First-principles data

## Cr$_{23}$C$_{6}$ in Fm$\bar{3}$m, #225
SCAN results
magnetization M: 0.06 Bohr magnetons per atom

## uranium trisilicide in Pm$\bar{3}$m, #221
optB88-vdW results
magnetization M: 0.00 Bohr magnetons per atom

## chalcopyrite manganese germanium diarsenide
PBEsol results
remark: in its own antiferromagnetic order
magnetization M: 0.00 Bohr magnetons per atom

## Ce$_{15}$B$_{8}$N$_{25}$ in R$\bar{3}$c, #167
r2SCAN+D3 results
magnetization M: 0.19 Bohr magnetons per atom